1. diamond-cubic Ge, N–vacancy pair, at the measured lattice, charge -2, spin 1/2, about Cs symmetry, nucleus: Ge with 4 Ge at 2.46 to 2.50 Å, 4.44 Å from the atom with the most spin, mean of 2 alike: PBEsol on HSE06 geometries (remark: probably depends on the cell's size; sensitive to the k-mesh; the isotropic part lacks core polarization) a_iso(⁷³Ge) -6.63 MHz, anisotropic ⁷³Ge hyperfine coupling constant b (A∥ = a + 2b) -0.89 MHz